B1 HfC ((001) biaxial strain, ε = +1%) was studied in DFT-r2SCAN, where its density of states within about 0.2 eV of the Fermi level equals 0.130 states/eV per atom. Within DFT-PBEsol, W2MoCrN4 in P-3m1 (remark: doubtful: the average over energy may be far from the value at the Fermi level itself, and can even change the other way) is found to have a density of states within about 0.2 eV of the Fermi level of 0.466 states/eV per atom. ordered Hf0.6Zr0.4N in R-3m (P = 8 GPa) was studied in MS2, where its density of states within about 0.2 eV of the Fermi level equals 0.313 states/eV per atom. Within LAK, ordered PtPdGe0.5Si1.5 in Pm is found to have a density of states within about 0.2 eV of the Fermi level of 0.225 states/eV per atom. Within revTPSS, Sr2HfNbO6 in I4/m is found to have a density of states within about 0.2 eV of the Fermi level of 0.240 states/eV per atom. CoCu2Al2 in Imm2 was studied in DFT-r2SCAN, where its density of states within about 0.2 eV of the Fermi level equals 0.420 states/eV per atom. rock salt TiN in Fm-3m ((110) biaxial strain, ε = +0.75%) was studied in RPBE, where its density of states within about 0.2 eV of the Fermi level equals 0.432 states/eV per atom and its mean Fermi velocity equals 6.912 10⁵ m/s. Within DFT-PBE, NbMoCSi in P3m1 (fixed WMoCSi cell) is found to have a density of states within about 0.2 eV of the Fermi level of 0.709 states/eV per atom and a mean Fermi velocity of 2.699 10⁵ m/s. Ba2CdTeS6 in I4/m (P = 3 GPa) was studied in DFT-PBEsol, where its density of states within about 0.2 eV of the Fermi level equals 0.196 states/eV per atom. Ti4HgPbC2 in P-6m2 ((11-20) in-plane biaxial strain of +1%, no out-of-plane cell relaxation) was studied in revPBE, where its density of states within about 0.2 eV of the Fermi level equals 0.404 states/eV per atom. Within DFT-PBEsol, TiNbGe4 in F222 ((001) biaxial strain, ε = -4.5%) is found to have a density of states within about 0.2 eV of the Fermi level of 0.343 states/eV per atom, an energy relative to the unstrained cell of 59.85 meV/atom and a mean in-plane stress, positive in tension of -13.93 GPa. rock salt ZrC in Fm-3m ((110) biaxial strain, ε = +1.6%) was studied in PW91, where its density of states within about 0.2 eV of the Fermi level equals 0.155 states/eV per atom and its mean Fermi velocity equals 5.442 10⁵ m/s. CaMn2Se3 in P-3m1 was studied in PBE+D2 (remark: not the ground state), where its density of states within about 0.2 eV of the Fermi level equals 0.223 states/eV per atom, its spin polarisation near the Fermi level equals 23.04 % and its largest spin moment on one atom equals 4.306 μB. Within WC, La2CoCuSb4 in P-4m2 (-1.5% biaxial strain in the (001) plane) is found to have a density of states within about 0.2 eV of the Fermi level of 0.700 states/eV per atom and a spin polarisation near the Fermi level of -34.10 %. Within DFT-PBEsol, HfVN2 in Imm2 is found to have a density of states within about 0.2 eV of the Fermi level of 0.553 states/eV per atom, a mean Fermi velocity of 2.016 10⁵ m/s, a spin polarisation near the Fermi level of -16.23 % and a largest spin moment on one atom of 0.368 μB. Within DFT-PBEsol, CaCu5-type YCo5 is found to have a density of states within about 0.2 eV of the Fermi level of 1.509 states/eV per atom, a spin polarisation near the Fermi level of -78.32 % and a largest spin moment on one atom of 1.567 μB. As measured, it has an ordered moment of 1.77 μB (CaCu5 type, for Co, 2c site, neutron diffraction).